Simulation summary

Compound & System & Functional & Remark & Result \\
\hline
a-In$_2$O$_3$ & In atom (bonded to 5 O at 2.08 to 2.20 Å), defect-free, quenched sample 6 & HSE06 on r2SCAN geometries & such values missed their lab check, which had only other elements; a learned potential made the glass & ¹¹⁵In C_Q 275 MHz \\
amorphous 3:2:1 indium-gallium-zinc oxide & In atom (bonded to 5 O; 3.91 Å from the defect) at an O vacancy holding two H (charge 0; as two H on metals; the missing O was bonded to 1 In, 1 Ga and 1 Zn; nearest metals Ga at 1.8 Å, Zn at 1.9 Å, In at 2.2 Å, Ga at 3.2 Å and Ga at 3.5 Å) & HSE06 on r2SCAN geometries & such values missed their lab check, which had only other elements; a learned potential made the glass & ¹¹⁵In C_Q -162 MHz \\
amorphous 2:3:1 indium-gallium-zinc oxide & In atom (bonded to 4 O at 2.05 to 2.14 Å), defect-free, quenched sample 3 & HSE06 on r2SCAN geometries & such values missed their lab check, which had only other elements; a learned potential made the glass; the sign means little, as η is near 1 & ¹¹⁵In C_Q -279 MHz \\
amorphous 4:1:1 indium-gallium-zinc oxide & In atom (bonded to 6 O; 3.62 Å from the defect) at an O vacancy (charge +2; the missing O was bonded to 3 In; nearest metals In at 2.3 Å, In at 2.4 Å, In at 2.8 Å, In at 3.6 Å and In at 3.6 Å) & r²SCAN & such values missed their lab check, which had only other elements; a learned potential made the glass; includes a lasting rearrangement of the glass & ¹¹⁵In C_Q 266 MHz; quadrupolar asymmetry 0.77 \\
amorphous In-Zn oxide (In:Zn = 5:1) & In atom (bonded to 5 O; 2.71 Å from the defect) at an O vacancy (charge +2; the missing O was bonded to 3 In; nearest metals In at 2.1 Å, In at 2.1 Å, In at 2.7 Å, Zn at 3.0 Å and In at 3.8 Å) & LAK on r2SCAN geometries & such values missed their lab check, which had only other elements; a learned potential made the glass & ¹¹⁵In C_Q -315 MHz \\
amorphous 3:1:1 indium-gallium-zinc oxide & In atom (bonded to 5 O; 3.13 Å from the defect) at interstitial H (charge +1; as a hydroxyl; nearest metals Zn at 2.3 Å, Zn at 2.5 Å, In at 2.6 Å, In at 2.8 Å and In at 2.8 Å) & HSE06 on r2SCAN geometries & such values missed their lab check, which had only other elements; a learned potential made the glass; includes a lasting rearrangement of the glass & ¹¹⁵In C_Q 298 MHz \\
a-InGaZnO$_4$ at a low density of 4.75 g/cm³ & In atom (bonded to 4 O; to 5 O without the defect; 3.68 Å from the defect) at interstitial H (charge +1; as a hydroxyl; nearest metals Ga at 2.4 Å, Zn at 2.6 Å, In at 2.7 Å, Ga at 3.2 Å and Zn at 3.3 Å) & HSE06 on r2SCAN geometries & such values missed their lab check, which had only other elements; a learned potential made the glass; includes a lasting rearrangement of the glass & ¹¹⁵In C_Q 607 MHz \\
amorphous ternary oxide containing indium and gallium in a mole ratio of 2 to 1 & In atom (bonded to 6 O; to 5 O without the defect; 2.47 Å from the defect) at interstitial H (charge +1; as a hydroxyl; nearest metals In at 2.5 Å, In at 2.6 Å, In at 2.7 Å, In at 2.7 Å and Ga at 3.2 Å) & LAK on r2SCAN geometries & such values missed their lab check, which had only other elements; a learned potential made the glass & ¹¹⁵In C_Q 253 MHz \\
amorphous 10:1:1 indium-gallium-zinc oxide & In atom (bonded to 5 O; to 6 O without the defect; 3.16 Å from the defect) at interstitial H (charge -1; as a hydroxyl; nearest metals Ga at 2.7 Å, Zn at 2.7 Å, In at 2.8 Å, In at 3.0 Å and In at 3.2 Å) & HSE06 on r2SCAN geometries & such values missed their lab check, which had only other elements; a learned potential made the glass; it may ionize in a larger cell; metals trap two of the electrons, and in HSE06 such forms are almost never as stable as charge +1; includes a lasting rearrangement of the glass & ¹¹⁵In C_Q 221 MHz \\
amorphous ternary oxide containing indium and zinc in a mole ratio of 2 to 1 & In atom (bonded to 5 O; 3.67 Å from the defect) at interstitial H (charge +1; as a hydroxyl; nearest metals Zn at 2.4 Å, In at 2.6 Å, In at 2.8 Å, In at 2.9 Å and In at 3.0 Å) & LAK on r2SCAN geometries & such values missed their lab check, which had only other elements; a learned potential made the glass; the structure isn't a minimum in HSE06 & ¹¹⁵In C_Q -95 MHz \\
amorphous 2:1:3 indium-gallium-zinc oxide & In atom (bonded to 6 O; 3.98 Å from the defect) at an O vacancy holding one H (charge +1; as H on metal; the missing O was bonded to 1 In, 1 Ga and 2 Zn; nearest metals Zn at 1.8 Å, Zn at 1.9 Å, In at 2.2 Å, Ga at 2.3 Å and Zn at 3.4 Å) & HSE06 on r2SCAN geometries & such values missed their lab check, which had only other elements; a learned potential made the glass & ¹¹⁵In C_Q 227 MHz \\
amorphous ternary oxide containing indium and gallium in a mole ratio of 1 to 1 & In atom (bonded to 6 O at 2.06 to 2.42 Å), defect-free, quenched sample 5 & r²SCAN & such values missed their lab check, which had only other elements; a learned potential made the glass & ¹¹⁵In C_Q -96 MHz; quadrupolar asymmetry 0.83 \\